- wurtzite GaN, Fe_Ga–Sc_Ga, charge 0, spin 5/2, about C1 symmetry, nucleus: N with 3 Ga at 1.94 to 1.95 Å and 1 Fe at 1.97 Å, 1.97 Å from the atom with the most spin, mean of 2 alike: r2SCAN on HSE06 geometries ¹⁴N nuclear quadrupole coupling constant -0.73 MHz, ∫(ρ↑ − ρ↓) dV over the atom's Voronoi cell 0.180 electrons
- h-BN [P63/mmc], Mg on B's site next to interstitial H, at the measured lattice, charge -1, spin 1/2, about Cs symmetry, nucleus: N with 3 B at 1.45 to 1.51 Å and 1 Mg at 2.25 Å, 1.51 Å from the atom with the most spin: r2SCAN on HSE06 geometries (remark: this charge is never the stable one; the sign means little, as η is near 1) ¹⁴N nuclear quadrupole coupling constant -0.55 MHz
- beta-Si3N4, Re_Si, charge +2, spin 1/2, about Cs symmetry, nucleus: N with 2 Si at 1.77 to 1.79 Å and 1 Re at 1.85 Å, 1.85 Å from the atom with the most spin: r2SCAN on HSE06 geometries ¹⁴N nuclear quadrupole coupling constant 0.83 MHz, ∫(ρ↑ − ρ↓) dV over the atom's Voronoi cell 0.024 electrons
- 2H-AlN, Li_Al–V_N, charge -2, spin 1/2, about Cs symmetry, nucleus: N with 4 Al at 1.86 to 1.94 Å, 4.79 Å from the atom with the most spin, mean of 2 alike: r2SCAN on HSE06 geometries ¹⁴N nuclear quadrupole coupling constant 0.14 MHz, ∫(ρ↑ − ρ↓) dV over the atom's Voronoi cell 0.051 electrons
- Si2N2O [Cmc21], Al on Si's site next to P on Si's site, charge -1, spin 1/2, about C1 symmetry, nucleus: N with 2 Si at 1.69 to 1.70 Å and 1 P at 1.89 Å, 1.89 Å from the atom with the most spin: r2SCAN on HSE06 geometries (remark: this charge is never the stable one) ¹⁴N nuclear quadrupole coupling constant -2.36 MHz, ∫(ρ↑ − ρ↓) dV over the atom's Voronoi cell 0.221 electrons